Formula	Space group	Functional	Calculated smallest direct gap [eV]	Calculated band gap with SOC [eV]
ScHfV2O6	P1	r2SCAN+U	0.72	0.70